crystal & symmetry & system & method & remark & result \\
\hline
Pt₃Pd₃W₂ & #21 & - & r2SCAN meta-GGA & - & density 17.54 g/cm^3; mean NN distance 2.725 Å; unit cell dimension a 5.449 Å; lattice constant b 8.104 Å; cell length c 5.456 Å; mean interatomic distance between palladium and its 12 nearest neighbouring atoms 2.773 Å \\
Zn₄Mg₈Sr & #139 & neutral vacancy on the strontium sublattice, 52 atoms per supercell, pure elements as reference & PET-OMat-S (machine-learned potential) & - & formation energy 1.81 eV \\
VSnInBr₆ & #149 & cadmium on the indium site, on 1 of 6 sublattice sites & DFT (PBEsol) & - & total spin magnetic moment of the cell 13 μ_B; maximum spin magnetic moment on a single atom 2.068 μ_B \\
GaCuPd(100) slab & #107 & 4.6 Å thick film & r2SCAN meta-GGA & - & E_vac − EF 4.62 eV \\
PdPt₂Ca₄ & #166 & - & HSE06 hybrid DFT & doubtful: it includes the strain energy of another functional's geometry & enthalpy of formation -0.83 eV per atom \\
RbKCd2As2 & P-3m1 & (11-20) surface, 11.3 Å film & HISS & - & VBM depth below vacuum 4.39 eV \\
AgAuZr₆ & #139 & neutral vacancy on the gold sublattice, 32 atoms per supercell, pure elements as reference & r²SCAN+SOC & doubtful: it includes the strain energy of another functional's geometry & formation energy 2.55 eV \\
CuAl & - & (010) thin film, thickness t ≈ 8 Å (ordered-cell indices), In substitution at the outermost Al sites & HSE06 hybrid DFT & - & mean density of states in a window of roughly ±0.2 eV centred on EF 0.322 states/eV per atom \\
NbTe₂ (niobium(IV) telluride) & #187 & two-dimensional crystal, 3-layer & rVV10 & - & E_vac − EF 5.25 eV \\
InAlScYN₄ & #10 & - & r²SCAN+rVV10 & - & cell volume per atom 11.7 Å3/atom \\
CsScS2 & R-3m & neutral Sc interstitial, 28-atom cell & r2SCAN meta-GGA & doubtful: the moment doesn't fit the electron count, so bands are partly filled on this k-mesh & calculated maximum gap around the Fermi energy 2.092 eV; calculated HOMO-LUMO energy gap ΔEHL 0.000 eV \\
Pt₂Ti₂S₆TeSe & #1 & - & MACE-MPA-0+D3(BJ) (machine-learned potential) & - & incompressibility 47 GPa \\
AgCa₅ & #12 & neutral vacancy on the silver sublattice, 36-site supercell, μ_Ca at the Ca-rich limit & PET-MAD-S 1.6 (machine-learned potential) & - & formation energy 0.38 eV \\
CdPSe₂S & #12 & two-dimensional crystal, 2-layer & rVV10 & - & electron affinity 4.70 eV \\
FeCo3Pd3 & Imm2 & (010) surface, 7.1 Å film & EAM (force field) & - & surface energy 1.81 J/m² \\
AgYBaSe₃(110) slab & #63 & 4.0 Å thick film & HSE12s & - & electron affinity 3.16 eV \\